Simulation summary

Task: estimate the MS-B86bl result for MoAl5 (P6322).
Answer: DOS within ~0.4 eV of E$_{F}$ 0.193 states/eV per atom

Task: estimate the WC result for AlPtPd2 (C2/m).
Answer: DOS within ~0.4 eV of E$_{F}$ 0.728 states/eV per atom

Q: What does HSE06 hybrid DFT give for Al$_{6}$CoNi$_{2}$Ru$_{3}$ (I4/mmm, No. 139)?
A: The DOS within ~0.4 eV of E$_{F}$ is 0.144 states/eV per atom.

Q: What does DFT-LDA give for GaMg$_{6}$Sn (P4/mmm, No. 123)?
A: The DOS within ~0.4 eV of E$_{F}$ is 0.346 states/eV per atom.

Q: What does HSE06 hybrid DFT give for a neutral Ni-on-Fe antisite defect (next to 4 B, 1 Co, 3 Fe and 7 Ni) in B$_{4}$CoFe$_{4}$Ni$_{3}$ (Amm2, No. 38) (cell size N$_{atoms}$ = 36)?
A: The DOS within ~0.4 eV of E$_{F}$ is 0.286 states/eV per atom, the DOS spin polarization near E$_{F}$ is -30.59 %, the net spin magnetic moment per cell is 35.21 μB and the largest local magnetic moment (spin contribution) is 2.904 μB.

Q: What does r2SCAN meta-GGA give for substitutional La on the Y site (15-fold site) in AgY$_{5}$Zn$_{2}$ (Fmmm, No. 69) (sublattice concentration 1/20)?
A: The DOS within ~0.4 eV of E$_{F}$ is 1.061 states/eV per atom.

Task: estimate the BLYP result for substitutional In on the Zn site in Al$_{2}$LaPd$_{4}$Zn (R$\bar{3}$m, No. 166) (sublattice concentration 1/4).
Answer: DOS within ~0.4 eV of E$_{F}$ 0.466 states/eV per atom

Q: What does HSE06 hybrid DFT give for a neutral C interstitial in MoTa$_{7}$ (P$\bar{1}$, No. 2) (cell size N$_{atoms}$ = 32)?
A: The DOS within ~0.4 eV of E$_{F}$ is 0.841 states/eV per atom.

Task: estimate the r2SCAN meta-GGA result for Bi$_{2}$CoHf$_{3}$ScZr$_{2}$ (Ama2, No. 40).
Answer: DOS within ~0.4 eV of E$_{F}$ 0.814 states/eV per atom and mixing energy relative to Hf$_{4}$Zr$_{2}$CoBi$_{2}$ and Zr$_{2}$Sc$_{4}$CoBi$_{2}$ in the Amm2 structure 22.17 meV atom⁻¹

Q: What does BEEF-vdW give for substitutional Mn on the Cu site (site 1 of 4) in Ag$_{3}$Cu$_{7}$ (R$\bar{3}$m, No. 166) (doped with 14.3% manganese)?
A: The DOS within ~0.4 eV of E$_{F}$ is 0.390 states/eV per atom, the DOS spin polarization near E$_{F}$ is -18.31 %, the net spin magnetic moment per cell is 3.586 μB and the largest local magnetic moment (spin contribution) is 3.375 μB.

Q: What does r2SCAN meta-GGA give for substitutional Al on the Zn site in FeIr$_{2}$Zn (P4/mmm, No. 123) (sublattice concentration 1/8)?
A: The DOS within ~0.4 eV of E$_{F}$ is 0.643 states/eV per atom, the DOS spin polarization near E$_{F}$ is -1.25 %, the net spin magnetic moment per cell is 0.321 μB and the largest local magnetic moment (spin contribution) is 3.047 μB.

Task: estimate the r2SCAN meta-GGA result for a neutral F interstitial in AlAsIn$_{2}$N$_{2}$ (Imm2, No. 44) (cell size N$_{atoms}$ = 30).
Answer: DOS within ~0.4 eV of E$_{F}$ 0.086 states/eV per atom

Task: estimate the r2SCAN meta-GGA result for substitutional Co on the Ni site in InNi$_{3}$ (P6$_{3}$/mmc, No. 194) (sublattice concentration 1/18).
Answer: DOS within ~0.4 eV of E$_{F}$ 0.833 states/eV per atom, DOS spin polarization near E$_{F}$ -39.04 %, net spin magnetic moment per cell 5.655 μB and largest local magnetic moment (spin contribution) 1.762 μB

Task: estimate the OFR2 result for W substituting for Nb in NbAu2 (P6/mmm) (1 in 9).
Answer: DOS within ~0.4 eV of E$_{F}$ 0.443 states/eV per atom

Q: What does AM05 give for substitutional Zn on the Cu site in CuRhSe$_{4}$ (P2/m, No. 10) (sublattice concentration 1/4)?
A: The DOS within ~0.4 eV of E$_{F}$ is 0.326 states/eV per atom.

Q: What does r2SCAN meta-GGA give for AsCeNi (P$\bar{6}$m2, No. 187)?
A: The DOS within ~0.4 eV of E$_{F}$ is 1.250 states/eV per atom, the DOS spin polarization near E$_{F}$ is 73.30 % and the largest local magnetic moment (spin contribution) is 0.881 μB.

Q: What does r2SCAN meta-GGA give for a neutral vacancy on the La sublattice in Ag$_{4}$CaLaMg$_{2}$ (R$\bar{3}$m, No. 166) (cell size N$_{atoms}$ = 32)?
A: The DOS within ~0.4 eV of E$_{F}$ is 0.512 states/eV per atom.

Task: estimate the DFT (PBEsol) result for a neutral vacancy on the Ge sublattice in Au$_{2}$EuGe$_{2}$ (I4/mmm, No. 139) (cell size N$_{atoms}$ = 25).
Answer: DOS within ~0.4 eV of E$_{F}$ 1.690 states/eV per atom, DOS spin polarization near E$_{F}$ 76.97 %, net spin magnetic moment per cell 34.35 μB and largest local magnetic moment (spin contribution) 6.774 μB

Task: estimate the r2SCAN+SOC result for substitutional Pt on the Rh site (site 4 of 4) in Nb$_{2}$Rh$_{9}$Sc (P4/mmm, No. 123) (doped with 2.78% platinum).
Answer: DOS within ~0.4 eV of E$_{F}$ 0.737 states/eV per atom

Q: What does DFT (PBEsol) give for substitutional Cd on the In site in InPt$_{2}$S$_{3}$ (P$\bar{3}$m1, No. 164) (doped with 25% cadmium)?
A: The DOS within ~0.4 eV of E$_{F}$ is 0.250 states/eV per atom.

Task: estimate the DFT (PBEsol) result for substitutional Al on the Zn site in BaPtZn (P6$_{3}$/mmc, No. 194) (sublattice concentration 1/12).
Answer: DOS within ~0.4 eV of E$_{F}$ 0.471 states/eV per atom

Task: estimate the DFT (PBEsol) result for a neutral vacancy on the Se sublattice (site 3 of 3) in Ge$_{3}$La$_{8}$Se$_{5}$ (R$\bar{3}$m, No. 166) (cell size N$_{atoms}$ = 32).
Answer: DOS within ~0.4 eV of E$_{F}$ 0.451 states/eV per atom

Q: What does DFT (PBEsol) give for Zr substituting for V in VRh (P4/mmm) (1 in 16)?
A: The DOS within ~0.4 eV of E$_{F}$ is 1.060 states/eV per atom.

Task: estimate the HSE06 hybrid DFT result for Fe$_{2}$Se$_{4}$Sr (I4/m, No. 87).
Answer: DOS within ~0.4 eV of E$_{F}$ 0.342 states/eV per atom, DOS spin polarization near E$_{F}$ 65.63 % and largest local magnetic moment (spin contribution) 3.073 μB